DFT results

hexagonal C7 Mo6 W1 (P-6m2), biaxial ε_∥ = -0.8%, (11-20) plane; r2SCAN meta-GGA; volume 10.3 Å³/atom
cubic ordered Sn0.75Si0.25C (P-43m), biaxial ε_∥ = +1.2%, (001) plane; GLLB-SC; theoretical smallest direct gap 2.242 eV
S1 Sn1 Te1, 2D form; DFT (PBEsol) (remark: doubtful); work function 5.19 eV
orthorhombic ordered TaAs0.5P0.5 (Imm2); r2SCAN meta-GGA; lattice constant a 3.365 Å; lattice constant b 3.402 Å; lattice constant c 11.58 Å; density 11.72 g/cm³; mean distance to the nearest neighbour 2.551 Å; shortest distance from P to its first shell of neighbours 2.522 Å